[r2SCAN] dimerized Si(100) (2×1) with a single Br chemisorbed on every dimer atom, one impact of a neutral 50 eV Ar atom, incident along the surface normal, on a trajectory passing 0.93 Å from the Br atom 2.1 Å above the top and 0.70 Å from the Si atom at the top, substrate at 0 K (remark: not checked against measurements; one trajectory, not a mean): net energy change of the relaxed slab plus any departed species at rest, relative to the pristine slab and the free projectile = 6.33 eV
[HSE06 on r2SCAN geometries] amorphous In-Zn oxide (In:Zn = 2:1), O atom (bonded to 2 In and 2 Zn; 3.78 Å from the defect) at an O vacancy (charge +2; the missing O was bonded to 2 In and 1 Zn; nearest metals In at 2.4 Å, Zn at 2.6 Å, In at 2.8 Å, In at 3.0 Å and In at 3.1 Å) (remark: such values missed their lab check; a learned potential made the glass): C_Q(¹⁷O) = 2.35 MHz